Task: estimate the hybrid DFT (HSE06) result for LiCAF [P-31c].
Answer: theoretical band gap 10.22 eV
When it is measured, the optical gap is 10.7 eV (optical absorption edge).